Simulation summary

DFT (LDA) run on ordered InSe0.875S0.125 (No. 156), neutral point defect F_i, 48-atom cell (remark: doubtful) finished: M_tot per cell = 0.000 μ_B, largest local spin magnetic moment μ_spin = 0.000 μ_B
DFT (PBEsol) run on AgVF6 (No. 12), neutral point defect Va_V, 32-atom cell (remark: doubtful: the moment doesn't fit the electron count, so bands are partly filled on this k-mesh) finished: M_tot per cell = 2.575 μ_B, largest local spin magnetic moment μ_spin = 0.399 μ_B
DFT (PBEsol) run on MgZn2O3 (No. 11), point defect Li_Mg, 1 in 4 (remark: doubtful: the moment doesn't fit the electron count, so bands are partly filled on this k-mesh) finished: M_tot per cell = 0.774 μ_B, largest local spin magnetic moment μ_spin = 0.070 μ_B
DFT (PBEsol) run on LaZnF5 (No. 15), neutral point defect Cu_i, 28-atom cell finished: M_tot per cell = 1 μ_B, largest local spin magnetic moment μ_spin = 0.245 μ_B
DFT (r2SCAN) run on A15 Nb3In, point defect Cr_Nb, 1 in 24 (remark: doubtful) finished: M_tot per cell = 4.267 μ_B
DFT (PBEsol) run on Ca2Nb2O7 (Fd-3m), Cr substituting for Nb, 1 in 8 finished: M_tot per cell = 1 μ_B, largest local spin magnetic moment μ_spin = 1.032 μ_B
DFT (PBEsol) run on UPO4Cl (No. 63), point defect S_Cl, 1 in 4 finished: M_tot per cell = 7 μ_B, largest local spin magnetic moment μ_spin = 1.579 μ_B
r2SCAN+D4 run on 21R-SiC, point defect Bi_Si (site 2 of 7), 4.76% Bi (remark: doubtful: the cell isn't fully relaxed) finished: M_tot per cell = 0.288 μ_B, largest local spin magnetic moment μ_spin = 0.039 μ_B
SCAN0 run on RbFeSe2 (No. 15), point defect P_Se, 1 in 16 finished: M_tot per cell = 1 μ_B, largest local spin magnetic moment μ_spin = 3.820 μ_B
DFT (r2SCAN) run on delafossite YCuO2 (No. 166), point defect Ba_Y, 1 in 7 finished: M_tot per cell = 1 μ_B, largest local spin magnetic moment μ_spin = 0.126 μ_B
DFT (PBEsol) run on titanite-type CaGe2O5 (No. 15), point defect In_Ge (4-fold site), 1 in 8 finished: M_tot per cell = 1 μ_B, largest local spin magnetic moment μ_spin = 0.232 μ_B
DFT (r2SCAN) run on wolframite-type ScTaO4, point defect Mn_Ta, 1 in 8 finished: M_tot per cell = 2 μ_B, largest local spin magnetic moment μ_spin = 2.038 μ_B
DFT (r2SCAN) run on Cs3CoCl5 (I4/mcm), neutral Cl interstitial, 36-atom cell finished: M_tot per cell = 13 μ_B, largest local spin magnetic moment μ_spin = 2.832 μ_B
DFT (r2SCAN) run on GdAlO3 perovskite, point defect Dy_Gd, 25% Dy finished: M_tot per cell = 26 μ_B, largest local spin magnetic moment μ_spin = 6.863 μ_B
N12 run on Al2NP (No. 156), point defect Sn_P (site 2 of 2), 1 in 8 (remark: doubtful) finished: M_tot per cell = 0.004 μ_B, largest local spin magnetic moment μ_spin = 0.000 μ_B
DFT (PBEsol) run on ordered Hf0.5Zr0.5In0.5Al0.5 (No. 99), point defect Fe_Al, 1 in 8 (remark: doubtful) finished: M_tot per cell = 0.871 μ_B